crystal & symmetry & system & functional & remark & separation between the vacancy site and its nearest Ga neighbour [Å] & distance of the 2nd to 3rd closest Ga atoms from the vacancy site [Å] & d(vac–Ga) for the 4th nearest Ga atom [Å] \\
\hline
β-Ga2O3 & C2/m & vacancy on O's site, fourfold O site, charge +2 & HSE06 hybrid DFT & a lower structure may have been missed; this charge state may not be the stable one & 2.22 & 2.30 & 2.83 \\